At the the RPA on the bulk modulus (on r2SCAN's orbitals) level, LiAg2Cl3 [P-3m1] shows a RPA bulk modulus of 44 GPa.
At the the RPA on the bulk modulus (on r2SCAN's orbitals) level, YNiZn4 [P63/mmc] shows a RPA bulk modulus of 99 GPa.
According to the RPA on the bulk modulus (on r2SCAN's orbitals), OsRe₄WC₃ [P-6m2, no. 187] has a RPA bulk modulus of 404 GPa.
At the the RPA on the bulk modulus (on r2SCAN's orbitals) level, OsRe₃N [P6₃mc, no. 186] shows a RPA bulk modulus of 392 GPa.
According to the RPA on the bulk modulus (on r2SCAN's orbitals), ordered PtHg₀.₅Cd₀.₅ [P4/mmm, no. 123] has a RPA bulk modulus of 164 GPa.
At the the RPA on the bulk modulus (on r2SCAN's orbitals) level, Zr2ZnN [Cmcm] shows a RPA bulk modulus of 149 GPa.
According to the RPA on the bulk modulus (on r2SCAN's orbitals), AlZn₄AgNi₄ [P4/m, no. 83] has a RPA bulk modulus of 134 GPa.
At the the RPA on the bulk modulus (on r2SCAN's orbitals) level, Os₅Re₂MoC₂ [P-6m2, no. 187] shows a RPA bulk modulus of 399 GPa.
At the the RPA on the bulk modulus (on r2SCAN's orbitals) level, La3Th3PaO13 [R3] shows a RPA bulk modulus of 174 GPa.
At the the RPA on the bulk modulus (on r2SCAN's orbitals) level, Cu₂PdLa [Pmma, no. 51] shows a RPA bulk modulus of 100 GPa.
According to the RPA on the bulk modulus (on r2SCAN's orbitals), Rh₂PtBiO₆ [Cmmm, no. 65] has a RPA bulk modulus of 205 GPa.
According to the RPA on the bulk modulus (on r2SCAN's orbitals), Zr4BN3 [Pm-3m] has a RPA bulk modulus of 235 GPa.